Computed values

Al2O3(0001) (α phase, clean surface), surface Al atom (bonded to 3 O, and to C of the adsorbate; 0.3 Å above the adsorbate-free surface's top heavy atom) beside intact adsorbed thiophene, surface coverage 0.73 nm⁻²
functional: r2SCAN+rVV10
length of the Al–O bond: 1.71 Å
d(Al–C_ads): 2.26 Å